First-principles data

Formula; Case; Functional; Remark; Result
SiO2 (amorphous, surface OH: 4.1 nm⁻²); band of the antisymmetric C-H stretch of CH2 bonded to C and N (one mode per cell) at the reacting site after the step O-H* + (O)2Hf(NEtMe)2* → (O)3Hf(NEtMe)* + HNEtMe (earlier: Hf(NEtMe)4 binds at O-H and loses NEtMe as HNEtMe, then the grafted group loses NEtMe as HNEtMe to another O-H), lateral cell size 1.5 nm²; PBEsol; "not checked against measurements; one small patch, and a learned potential made the glass; the product may have lower forms; rough, from few k-points"; in-plane IR intensity per cell (x + y) 16 km/mol
InGaZnO4 (amorphous, surface OH: 6.9 nm⁻²); band of the O-H stretch of hydrogen-bonded OH bonded to Ga and In (one mode per cell) at the reacting site after the step O-H* + O-MoO2Cl* → (O)2MoO2* + HCl (earlier: MoO2Cl2 binds at O-H and loses Cl as HCl), lateral cell size 1.2 nm²; PBEsol; "not checked against measurements; one small patch, and a learned potential made the glass; the product may have lower forms"; IR intensity per cell with the field normal to the surface 79 km/mol
pristine Ru(0001); "band of the symmetric Ru-Mo stretch of Mo bonded to two Cl and four Ru (mixed with the symmetric Mo-Cl stretch of Cl bonded to Mo and Ru; one mode per cell) at the reacting site after the step MoCl3* → MoCl2* + Cl* (earlier: MoCl5 dissociates at its bond to Cl, then the fragment gives Cl to the face), lateral cell size 1.0 nm²"; r2SCAN+rVV10; "not checked against measurements; other bonds also changed, which the equation doesn't show; the product may have lower forms"; IR intensity per cell with the field normal to the surface 4.7 km/mol
otherwise H-covered Si(110); band of the scissor of BH2 bonded to two Ge (one mode per cell) at the reacting site after the step B2H6(g) → BH3* + BH3(g) (at two bonded surface atoms (bare Ge and bare Ge)), 1.3 nm² cell; PBEsol; "not checked against measurements; the product may have lower forms; rough, from few k-points"; in-plane IR intensity per cell (x + y) 5.2 km/mol
O/Ir(111) at θ = 1/4 ML, fcc hollow sites, (2×2); "band of the skeletal bend at C bonded to three C and Ru (mixed with the skeletal bend at CH2 bonded to two C; the highest in wavenumber of 4 such; one mode per cell) at the reacting site after the step Ru(EtCp)2 → C14H17Ru* + H* (Ru(EtCp)2 dissociates at a C-H bond of an ethyl's CH3), lateral cell size 1.0 nm²"; PBEsol; "not checked against measurements; the product may have lower forms"; IR intensity per cell with the field normal to the surface 0.1 km/mol
(OH + H)/Ge(100)-(2×1) with one pair on every dimer and all pairs oriented alike along the row; band of the antisymmetric deformation of CH3 bonded to Si (6 modes per cell) at the reacting site after the step O-H* + SiMe3(NMe2) → O-SiMe3* + HNMe2, lateral cell size 1.3 nm²; r2SCAN+rVV10; "not checked against measurements; the product may have lower forms"; IR intensity per cell with the field normal to the surface 6.0 km/mol
NH2/NH-terminated β-Si3N4(0001) (6.0 NH2 nm⁻², 6.0 NH nm⁻²); "band of the N-H stretch of hydrogen-bonded NH bonded to two Si (the higher in wavenumber of 2 such; one mode per cell) at the reacting site after the step N-H* + SiHCl3 → N-SiHCl2* + HCl, lateral cell size 1.5 nm²"; r2SCAN+rVV10; "not checked against measurements; the product may have lower forms"; IR intensity per cell with the field normal to the surface 19 km/mol
bare Mo(110); "band of the bend of SiH bonded to three Mo (the lower in wavenumber of 2 such; 2 modes per cell) at the reacting site after the step Si2H6 → SiH3* + SiH3*, 1.1 nm² cell"; rev-vdW-DF2; "not checked against measurements; the product may have lower forms"; IR intensity per cell with the field normal to the surface 0.1 km/mol
aminated m-HfO2(001) (bridging NH2: 3.8 nm⁻², bridging OH: 3.8 nm⁻²); "band of the Mo-Cl stretch of Cl bonded to Mo (mixed with the skeletal bend at Hf bonded to N and six O; one mode per cell) at the reacting site after the step N-H* + MoO2Cl2 → N-MoO2Cl* + HCl, lateral cell size 1.1 nm²"; PBEsol; "not checked against measurements; the product may have lower forms; less sure, as it couples to atoms that were held"; IR intensity per cell with the field normal to the surface 22 km/mol